Relaxed structures from a DFT study of Zr on Mo's site beside an adatom of H in free-standing monolayer 2H-MoSe2

They can include metastable forms and reference structures, such as a clean host or a free molecule. Learned potentials proposed many of the starting structures, and made any amorphous part.

A slab (HMo35Se72Zr, net moment 1 μB), relaxed in r2SCAN+rVV10:
109
Lattice="19.822 0 0 -9.911 17.1663 0 0 0 19" pbc="T T F"
Se 3.314 1.91 7.849
Se 6.613 1.907 7.848
Se 9.903 1.91 7.845
Se 13.191 1.915 7.843
Se 16.461 1.944 7.817
Se 0.014 2.028 7.772
Se -1.666 4.791 7.845
Se 1.665 4.798 7.845
Se 4.958 4.773 7.847
Se 8.256 4.771 7.845
Se 11.552 4.774 7.844
Se 14.849 4.787 7.843
Se -3.303 7.635 7.843
Se 0 7.636 7.843
Se 3.304 7.639 7.84
Se 6.605 7.629 7.843
Se 9.907 7.631 7.846
Se 13.21 7.634 7.843
Se -4.941 10.479 7.845
Se -1.644 10.488 7.843
Se 1.651 10.49 7.843
Se 4.945 10.481 7.841
Se 8.259 10.488 7.842
Se 11.565 10.488 7.842
Se -6.555 13.311 7.83
Se -3.281 13.342 7.844
Se 0.005 13.347 7.843
Se 3.293 13.349 7.842
Se 6.564 13.314 7.826
Se -8.15 16.146 7.807
Se 8.166 16.137 7.797
Se -4.912 16.205 7.846
Se -1.636 16.207 7.841
Se 1.644 16.211 7.841
Se 4.927 16.216 7.841
Se 9.918 13.361 7.866
Zr 0.025 0.033 9.498
Mo 3.36 -0.001 9.502
Mo 9.914 -0.001 9.504
Mo 13.195 0.004 9.501
Mo 16.473 0.01 9.499
H 18.045 1.024 9.5
Mo 1.682 2.901 9.502
Mo 4.961 2.864 9.504
Mo 8.258 2.865 9.504
Mo 11.549 2.868 9.503
Mo 14.834 2.881 9.501
Mo 18.143 2.892 9.5
Mo -0.003 5.735 9.502
Mo 3.311 5.745 9.503
Mo 6.608 5.726 9.503
Mo 9.905 5.725 9.503
Mo 13.201 5.732 9.503
Mo 16.505 5.735 9.502
Mo -4.954 8.578 9.503
Mo -1.65 8.586 9.503
Mo 1.653 8.587 9.503
Mo 4.952 8.582 9.502
Mo 8.254 8.585 9.501
Mo 11.561 8.585 9.502
Mo -6.592 11.425 9.502
Mo -3.289 11.437 9.504
Mo 0.004 11.442 9.503
Mo 3.299 11.442 9.501
Mo 6.594 11.429 9.5
Mo 9.913 11.439 9.5
Mo 8.181 14.246 9.498
Mo -8.169 14.253 9.5
Mo -4.928 14.287 9.503
Mo -1.637 14.302 9.504
Mo 1.65 14.306 9.502
Mo 4.943 14.3 9.499
Mo -3.272 17.16 9.504
Se 9.917 13.362 11.133
Se 3.312 1.91 11.156
Se 6.612 1.907 11.161
Se 9.904 1.91 11.162
Se 13.192 1.914 11.16
Se 16.462 1.942 11.183
Se 0.012 2.026 11.228
Se -1.666 4.789 11.158
Se 1.664 4.798 11.16
Se 4.957 4.773 11.16
Se 8.256 4.772 11.162
Se 11.552 4.774 11.162
Se 14.849 4.785 11.161
Se -3.303 7.634 11.163
Se 0.001 7.636 11.162
Se 3.305 7.639 11.165
Se 6.605 7.631 11.161
Se 9.906 7.632 11.159
Se 13.209 7.634 11.162
Se -4.942 10.479 11.162
Se -1.643 10.488 11.164
Se 1.652 10.49 11.162
Se 4.947 10.482 11.161
Se 8.258 10.489 11.158
Se 11.564 10.488 11.161
Se -6.557 13.311 11.174
Se -3.281 13.342 11.164
Se 0.007 13.347 11.163
Se 3.295 13.349 11.16
Se 6.565 13.315 11.172
Se -8.153 16.146 11.193
Se 8.166 16.137 11.199
Se -4.914 16.205 11.161
Se -1.635 16.208 11.167
Se 1.646 16.211 11.164
Se 4.929 16.215 11.158

A slab (HMo35Se72Zr, net moment 1 μB), relaxed in HSE06:
109
Lattice="19.6876 0 0 -9.8438 17.05 0 0 0 19" pbc="T T F"
Se 13.101 1.902 7.849
Se 16.35 1.93 7.826
Se 0.009 2.018 7.778
Se -1.656 4.761 7.85
Se 14.747 4.755 7.849
Se -3.282 7.585 7.849
Se 3.281 7.587 7.848
Se -1.634 10.417 7.85
Se 4.911 10.409 7.85
Se -6.508 13.219 7.835
Se 6.516 13.223 7.832
Se 0.004 13.257 7.85
Se 3.269 13.258 7.849
Se -8.088 16.032 7.81
Se 8.106 16.028 7.805
Se -1.626 16.098 7.847
Se 1.632 16.102 7.847
Se 4.891 16.105 7.847
Se 3.29 1.898 7.858
Se 6.567 1.895 7.854
Se 9.835 1.897 7.851
Se 4.923 4.742 7.854
Se 8.199 4.739 7.852
Se 11.472 4.743 7.851
Se 1.652 4.766 7.852
Se -0.001 7.585 7.851
Se 6.559 7.578 7.852
Se 9.838 7.58 7.854
Se 13.119 7.584 7.851
Se -4.908 10.408 7.852
Se 1.639 10.419 7.85
Se 8.201 10.417 7.851
Se 11.486 10.417 7.851
Se -3.26 13.252 7.851
Se 9.85 13.272 7.878
Se -4.879 16.095 7.852
Zr 0.033 0.032 9.499
Mo 3.342 0.002 9.502
Mo 9.846 0 9.502
Mo 13.105 0.003 9.5
Mo 16.354 0.011 9.498
H 17.92 1.016 9.501
Mo 4.927 2.846 9.503
Mo 8.202 2.846 9.503
Mo 11.47 2.848 9.501
Mo 1.669 2.882 9.502
Mo 14.733 2.862 9.5
Mo 18.015 2.879 9.5
Mo -0.005 5.696 9.502
Mo 3.287 5.706 9.503
Mo 6.563 5.688 9.503
Mo 9.837 5.687 9.503
Mo 13.111 5.694 9.502
Mo 16.393 5.698 9.502
Mo -1.64 8.528 9.503
Mo 1.641 8.529 9.503
Mo 4.917 8.524 9.503
Mo 8.197 8.527 9.503
Mo 11.482 8.528 9.503
Mo 14.766 8.52 9.503
Mo -6.547 11.348 9.503
Mo -3.268 11.36 9.503
Mo 0.003 11.365 9.503
Mo 3.276 11.365 9.502
Mo 6.548 11.353 9.502
Mo 9.844 11.359 9.502
Mo -8.106 14.15 9.501
Mo 8.116 14.148 9.5
Mo -4.896 14.19 9.503
Mo -1.627 14.206 9.503
Mo 1.637 14.209 9.501
Mo 4.907 14.203 9.5
Mo -3.251 17.044 9.503
Se 3.288 1.898 11.147
Se 9.848 13.273 11.125
Se 6.567 1.895 11.152
Se 9.836 1.897 11.153
Se 13.102 1.901 11.152
Se 16.351 1.929 11.172
Se 0.008 2.016 11.222
Se 4.923 4.742 11.153
Se 8.199 4.739 11.155
Se 11.473 4.742 11.153
Se -1.656 4.759 11.153
Se 1.651 4.765 11.153
Se 14.748 4.754 11.153
Se -3.282 7.583 11.156
Se -0.001 7.584 11.155
Se 3.281 7.587 11.159
Se 6.559 7.579 11.154
Se 9.838 7.58 11.152
Se 13.119 7.583 11.155
Se -4.909 10.407 11.154
Se -1.633 10.417 11.156
Se 1.64 10.419 11.155
Se 4.911 10.411 11.155
Se 8.2 10.418 11.153
Se 11.485 10.417 11.154
Se -6.51 13.22 11.17
Se 6.516 13.225 11.169
Se -3.26 13.253 11.156
Se 0.005 13.258 11.155
Se 3.27 13.259 11.153
Se -8.091 16.033 11.191
Se 8.106 16.029 11.192
Se -4.88 16.096 11.154
Se -1.625 16.098 11.158
Se 1.633 16.102 11.155
Se 4.892 16.106 11.152

A slab (HMo35Se72Zr, charge +2, net moment 3 μB), relaxed in rev-vdW-DF2:
109
Lattice="19.8217 0 0 -9.9108 17.1661 0 0 0 19" pbc="T T F"
Se 9.913 1.908 7.643
Se 13.211 1.909 7.644
Se 0.005 2.007 7.647
Se -1.661 4.817 7.64
Se 1.669 4.806 7.648
Se 8.264 4.769 7.647
Se 11.564 4.768 7.641
Se 14.863 4.771 7.644
Se -3.308 7.643 7.642
Se 0.001 7.645 7.645
Se 3.307 7.64 7.645
Se 6.611 7.627 7.641
Se 9.913 7.626 7.648
Se 13.215 7.628 7.644
Se -4.953 10.487 7.65
Se -1.654 10.495 7.647
Se 1.646 10.494 7.64
Se 4.948 10.482 7.644
Se 3.29 13.343 7.645
Se 6.584 13.318 7.647
Se -0.005 13.351 7.647
Se -1.647 16.213 7.649
Se 1.638 16.209 7.641
Se 4.908 16.196 7.64
Se 8.176 16.159 7.647
Se 3.307 1.903 7.675
Se 6.612 1.909 7.659
Se 16.527 1.903 7.665
Se 4.963 4.769 7.652
Se 8.263 10.484 7.652
Se 11.564 10.486 7.66
Se -6.591 13.328 7.666
Se -3.306 13.353 7.667
Se 9.916 13.351 7.674
Se -8.148 16.15 7.662
Se -4.926 16.21 7.665
Mo 6.63 -0.001 9.337
Mo 9.913 0.002 9.323
Mo 13.191 0 9.321
Mo -1.665 2.942 9.328
Mo 1.683 2.925 9.34
Mo 4.958 2.867 9.337
Mo 8.269 2.862 9.325
Mo 11.562 2.863 9.319
Mo 14.864 2.862 9.321
Mo -3.314 5.742 9.321
Mo 0.003 5.745 9.325
Mo 3.318 5.741 9.325
Mo 6.612 5.728 9.323
Mo 9.917 5.719 9.321
Mo 13.213 5.722 9.32
Mo -4.956 8.581 9.324
Mo -1.655 8.591 9.323
Mo 1.653 8.595 9.321
Mo 4.961 8.58 9.321
Mo 8.257 8.576 9.323
Mo 11.567 8.575 9.325
Mo -6.595 11.425 9.337
Mo -3.303 11.437 9.33
Mo 0 11.444 9.323
Mo 3.294 11.437 9.321
Mo 6.598 11.422 9.325
Mo 9.907 11.44 9.337
Mo 8.22 14.247 9.339
Mo -4.955 14.306 9.349
Mo -1.645 14.308 9.33
Mo 1.644 14.304 9.322
Mo 4.937 14.291 9.324
Zr -9.873 17.144 9.347
Mo 6.53 17.136 9.327
Mo 3.385 0.012 9.367
Mo 11.591 14.23 9.367
Se 3.317 1.934 11.024
Se 6.624 1.918 11.005
Se 9.918 1.91 11
Se 13.209 1.91 10.996
Se 16.519 1.907 10.985
Se 0.002 2.051 11.042
Se -1.666 4.824 11.008
Se 1.67 4.823 11.011
Se 4.967 4.783 11.004
Se 8.267 4.772 10.997
Se 11.565 4.767 10.998
Se 14.861 4.771 10.996
Se -3.306 7.64 11.001
Se 0.001 7.649 11
Se 3.308 7.645 10.999
Se 6.61 7.628 11.002
Se 9.912 7.622 10.997
Se 13.216 7.622 11.001
Se -4.944 10.472 11.009
Se -1.648 10.491 11.003
Se 1.648 10.493 11.002
Se 4.944 10.479 10.999
Se 8.252 10.473 11.004
Se 11.562 10.471 11.006
Se -6.569 13.291 11.039
Se -3.288 13.343 11.008
Se 0.002 13.348 11.003
Se 3.288 13.341 10.999
Se 6.569 13.31 11.01
Se 9.894 13.327 11.024
Se 8.135 16.14 11.041
Se -4.882 16.21 11.039
Se -1.629 16.212 11.009
Se 1.641 16.21 11.001
Se 4.9 16.197 11.008
Se -8.006 16.068 11.19
H -9.368 16.873 11.36

A slab (HMo35Se72Zr, charge +1), relaxed in rev-vdW-DF2:
109
Lattice="19.8217 0 0 -9.9108 17.1661 0 0 0 19" pbc="T T F"
Se -1.655 4.816 7.641
Se -0.006 13.349 7.65
Se 4.912 16.191 7.64
Se 3.308 1.909 7.694
Se 6.614 1.907 7.664
Se 9.91 1.908 7.651
Se 13.219 1.909 7.654
Se 16.546 1.891 7.691
Se 0.002 2.003 7.659
Se 1.669 4.792 7.669
Se 4.96 4.766 7.667
Se 8.262 4.77 7.654
Se 11.565 4.767 7.654
Se 14.867 4.764 7.654
Se -3.304 7.637 7.653
Se 0.002 7.64 7.656
Se 3.308 7.64 7.651
Se 6.611 7.627 7.656
Se 9.911 7.626 7.654
Se 13.214 7.63 7.651
Se -4.953 10.487 7.655
Se -1.653 10.497 7.65
Se 1.651 10.491 7.652
Se 4.949 10.481 7.651
Se 8.263 10.488 7.667
Se 11.566 10.484 7.664
Se -6.605 13.338 7.685
Se 3.296 13.344 7.656
Se 6.595 13.324 7.669
Se 9.912 13.347 7.694
Se -3.305 13.352 7.662
Se -8.176 16.164 7.652
Se -4.943 16.217 7.685
Se -1.648 16.211 7.655
Se 1.645 16.209 7.653
Se 8.177 16.163 7.659
Mo 6.634 0.003 9.342
Mo 9.913 0.001 9.328
Mo 13.205 -0.001 9.329
Mo 4.974 2.861 9.35
Mo 8.267 2.866 9.332
Mo 11.562 2.856 9.326
Mo 14.871 2.859 9.333
Mo -1.652 2.965 9.346
Mo -3.308 5.73 9.329
Mo -0.004 5.74 9.336
Mo 6.614 5.723 9.332
Mo 9.915 5.72 9.327
Mo 13.219 5.725 9.326
Mo 3.315 5.752 9.337
Mo -4.955 8.581 9.328
Mo -1.652 8.596 9.327
Mo 1.655 8.589 9.329
Mo 4.956 8.583 9.33
Mo 8.261 8.577 9.332
Mo 11.562 8.574 9.332
Mo -3.301 11.441 9.332
Mo 0 11.444 9.327
Mo 3.3 11.438 9.329
Mo 6.588 11.419 9.337
Mo 9.92 11.428 9.35
Mo 13.225 11.42 9.342
Mo -1.648 14.304 9.332
Mo 1.641 14.298 9.327
Mo 4.938 14.3 9.336
Mo 6.517 17.114 9.346
Mo 3.339 0.011 9.378
Mo 1.688 2.906 9.36
Mo -4.94 14.296 9.35
Mo 8.237 14.251 9.36
Mo 11.572 14.269 9.378
Zr -9.881 17.149 9.386
Se 3.327 1.936 11.036
Se 6.632 1.912 11.017
Se 9.915 1.908 11.004
Se 13.212 1.91 11.003
Se 16.531 1.899 10.991
Se -1.664 4.835 11.032
Se 1.67 4.818 11.019
Se 4.966 4.782 11.011
Se 8.267 4.772 11.006
Se 11.566 4.766 10.998
Se 14.863 4.769 11.003
Se -3.304 7.639 11.001
Se 0 7.649 11.005
Se 3.307 7.648 11.012
Se 6.611 7.627 11.006
Se 9.911 7.621 11.006
Se 13.217 7.625 11.004
Se -4.942 10.474 11.011
Se -1.648 10.495 11.006
Se 1.649 10.492 11.003
Se 4.941 10.478 11.012
Se 8.253 10.474 11.011
Se 11.571 10.467 11.017
Se -6.576 13.3 11.029
Se -3.287 13.342 11.015
Se -0.002 13.346 11.006
Se 3.287 13.342 11.005
Se 6.573 13.31 11.019
Se 9.897 13.317 11.036
Se -4.896 16.211 11.029
Se -1.631 16.209 11.011
Se 1.643 16.208 11.001
Se 4.892 16.19 11.032
Se -0.007 2.062 11.07
Se 8.121 16.14 11.071
Se -8.048 16.09 11.18
H -9.46 16.901 11.36

A slab (HMo35Se72Zr, net moment 1 μB), relaxed in rev-vdW-DF2:
109
Lattice="19.8217 0 0 -9.9108 17.1661 0 0 0 19" pbc="T T F"
Se 3.306 1.905 7.7
Se 6.612 1.907 7.673
Se 9.911 1.907 7.661
Se 13.217 1.907 7.662
Se 16.538 1.896 7.694
Se 0.004 2.003 7.653
Se -1.656 4.81 7.652
Se 1.667 4.793 7.673
Se 4.959 4.767 7.673
Se 8.262 4.768 7.663
Se 11.565 4.767 7.662
Se 14.868 4.766 7.662
Se -3.304 7.639 7.66
Se 0.002 7.64 7.662
Se 3.307 7.639 7.659
Se 6.61 7.628 7.664
Se 9.912 7.627 7.663
Se 13.215 7.629 7.661
Se -4.951 10.488 7.664
Se -1.653 10.496 7.66
Se 1.649 10.492 7.659
Se 4.949 10.483 7.659
Se 8.262 10.488 7.673
Se 11.565 10.487 7.673
Se -6.602 13.337 7.69
Se -0.005 13.349 7.66
Se 3.295 13.344 7.662
Se 6.593 13.326 7.673
Se -3.306 13.353 7.673
Se 9.914 13.35 7.7
Se -8.171 16.162 7.655
Se -4.941 16.215 7.69
Se -1.648 16.21 7.664
Se 1.643 16.208 7.66
Se 4.917 16.195 7.652
Se 8.178 16.161 7.653
Mo 6.634 0.001 9.349
Mo 9.912 -0.001 9.335
Mo -1.654 2.948 9.348
Mo 8.266 2.864 9.338
Mo 11.564 2.857 9.333
Mo 14.866 2.861 9.338
Mo -3.307 5.736 9.335
Mo -0.002 5.742 9.341
Mo 3.313 5.748 9.342
Mo 6.614 5.724 9.338
Mo 9.914 5.72 9.334
Mo 13.218 5.723 9.333
Mo -4.954 8.582 9.335
Mo -1.651 8.594 9.334
Mo 1.655 8.59 9.335
Mo 4.954 8.584 9.336
Mo 8.261 8.577 9.338
Mo 11.564 8.575 9.338
Mo -6.595 11.421 9.349
Mo -3.3 11.441 9.34
Mo -0.001 11.445 9.334
Mo 3.299 11.438 9.335
Mo 6.589 11.423 9.342
Mo -1.647 14.303 9.34
Mo 1.643 14.299 9.334
Mo 4.937 14.297 9.341
Mo 6.531 17.125 9.348
Mo 3.29 17.162 9.335
Mo 3.345 0.006 9.381
Mo 1.683 2.908 9.361
Mo 4.969 2.863 9.354
Mo 9.916 11.431 9.354
Mo -4.943 14.298 9.357
Mo 8.234 14.254 9.361
Mo 11.578 14.266 9.381
Zr -9.888 17.153 9.373
Se 3.321 1.933 11.036
Se 6.627 1.912 11.021
Se 9.916 1.907 11.009
Se 13.213 1.908 11.008
Se 16.526 1.903 10.996
Se -1.663 4.825 11.029
Se 1.667 4.815 11.022
Se 4.965 4.781 11.015
Se 8.266 4.771 11.01
Se 11.566 4.766 11.004
Se 14.865 4.77 11.008
Se -3.304 7.639 11.008
Se 0.001 7.647 11.011
Se 3.306 7.646 11.016
Se 6.609 7.628 11.01
Se 9.912 7.622 11.01
Se 13.217 7.624 11.009
Se -4.942 10.475 11.017
Se -1.648 10.493 11.012
Se 1.648 10.492 11.009
Se 4.942 10.48 11.016
Se 8.252 10.476 11.015
Se 11.568 10.47 11.021
Se -6.576 13.301 11.036
Se -3.289 13.343 11.02
Se 0 13.347 11.012
Se 3.288 13.341 11.011
Se 6.575 13.314 11.022
Se 9.898 13.324 11.036
Se -4.896 16.211 11.036
Se -1.632 16.208 11.017
Se 1.643 16.208 11.008
Se 4.901 16.194 11.029
Se -0.004 2.055 11.072
Se 8.129 16.142 11.072
Se -8.05 16.092 11.178
H -9.459 16.905 11.348

A slab (HMo35Se72Zr, charge -1), relaxed in rev-vdW-DF2:
109
Lattice="19.8217 0 0 -9.9108 17.1661 0 0 0 19" pbc="T T F"
Se 3.299 1.902 7.723
Se 6.607 1.906 7.695
Se 9.911 1.906 7.685
Se 13.217 1.905 7.685
Se 16.529 1.901 7.705
Se 0.006 2.001 7.658
Se -1.657 4.795 7.686
Se 1.662 4.794 7.693
Se 4.956 4.766 7.694
Se 8.26 4.767 7.686
Se 11.565 4.767 7.683
Se 14.87 4.768 7.685
Se -3.303 7.639 7.68
Se 0 7.641 7.683
Se 3.304 7.638 7.682
Se 6.607 7.629 7.687
Se 9.912 7.629 7.686
Se 13.216 7.629 7.685
Se -4.95 10.488 7.685
Se -1.652 10.495 7.682
Se 1.647 10.493 7.681
Se 4.948 10.486 7.682
Se 8.261 10.491 7.694
Se 11.564 10.491 7.695
Se -6.597 13.336 7.705
Se -0.004 13.349 7.682
Se 3.294 13.346 7.683
Se 6.591 13.33 7.693
Se -3.304 13.352 7.694
Se 9.913 13.358 7.723
Se -8.169 16.16 7.68
Se -4.937 16.212 7.705
Se -1.647 16.209 7.685
Se 1.643 16.207 7.68
Se 4.93 16.204 7.686
Se 8.181 16.161 7.658
Zr 0 0 9.379
Mo -1.663 2.91 9.368
Mo 1.67 2.91 9.378
Mo 4.963 2.864 9.374
Mo 8.264 2.861 9.359
Mo 11.564 2.86 9.354
Mo 14.865 2.862 9.359
Mo -3.308 5.744 9.356
Mo 0 5.746 9.361
Mo 3.31 5.746 9.362
Mo 6.611 5.724 9.359
Mo 9.913 5.72 9.355
Mo 13.216 5.722 9.354
Mo -4.951 8.584 9.356
Mo -1.652 8.592 9.356
Mo 1.651 8.592 9.356
Mo 4.952 8.585 9.357
Mo 8.259 8.579 9.359
Mo 11.565 8.578 9.359
Mo -6.591 11.424 9.369
Mo -3.299 11.441 9.361
Mo -0.002 11.445 9.356
Mo 3.295 11.44 9.356
Mo 6.59 11.426 9.363
Mo 9.912 11.436 9.374
Mo -8.23 14.261 9.397
Mo -4.943 14.298 9.377
Mo -1.647 14.302 9.361
Mo 1.644 14.301 9.356
Mo 4.935 14.293 9.362
Mo 8.226 14.265 9.378
Mo -6.555 17.163 9.397
Mo -3.278 17.162 9.369
Mo 0.002 17.162 9.357
Mo 3.283 17.159 9.356
Mo 6.56 17.151 9.368
Se 3.312 1.927 11.048
Se 6.621 1.911 11.038
Se 9.916 1.906 11.028
Se 13.212 1.905 11.027
Se 16.517 1.908 11.026
Se -1.664 4.808 11.036
Se 1.663 4.812 11.041
Se 4.961 4.78 11.035
Se 8.264 4.769 11.029
Se 11.566 4.767 11.026
Se 14.867 4.771 11.027
Se -3.303 7.64 11.031
Se -0.001 7.646 11.032
Se 3.303 7.644 11.034
Se 6.606 7.63 11.029
Se 9.912 7.625 11.029
Se 13.218 7.625 11.027
Se -4.941 10.476 11.038
Se -1.648 10.492 11.032
Se 1.647 10.493 11.031
Se 4.942 10.483 11.034
Se 8.252 10.48 11.035
Se 11.567 10.476 11.038
Se -3.289 13.343 11.04
Se 0.001 13.347 11.032
Se 3.288 13.344 11.032
Se 6.575 13.32 11.041
Se 9.898 13.334 11.049
Se -1.633 16.207 11.038
Se 1.643 16.206 11.032
Se 4.915 16.203 11.037
Se -0.003 2.046 11.096
Se -6.574 13.303 11.057
Se 8.137 16.145 11.096
Se -4.897 16.208 11.057
Se -8.06 16.097 11.181
H -9.482 16.913 11.342
